Calculated properties

According to r²SCAN+D4, TaTe2 in C2/m, #12 has a sliding barrier ΔE_slide of 3.38 meV Å⁻² and a barrier height for layer gliding (at the higher-barrier gap where there are two) of 3.38 meV Å⁻². At the r²SCAN+D4 level, rhombohedral BN shows a sliding barrier ΔE_slide of 0.84 meV Å⁻² and a barrier height for layer gliding (at the higher-barrier gap where there are two) of 0.84 meV Å⁻². At the r²SCAN+rVV10 level, NbSeS in P321, #150 shows a sliding barrier ΔE_slide of 0.22 meV Å⁻² and a barrier height for layer gliding (at the higher-barrier gap where there are two) of 0.22 meV Å⁻². According to r²SCAN+D4, Sc2HfC2Bi2 in R-3m, #166 has a sliding barrier ΔE_slide of 0.67 meV Å⁻² and a barrier height for layer gliding (at the higher-barrier gap where there are two) of 0.67 meV Å⁻². At the r²SCAN+D4 level, beta′-As2Te3 in P21/m shows a sliding barrier ΔE_slide of 1.93 meV Å⁻² and a barrier height for layer gliding (at the higher-barrier gap where there are two) of 1.93 meV Å⁻². According to r²SCAN+rVV10, Nb2CSe2 in P3m1, #156 has a sliding barrier ΔE_slide of 2.17 meV Å⁻² and a barrier height for layer gliding (at the higher-barrier gap where there are two) of 2.17 meV Å⁻².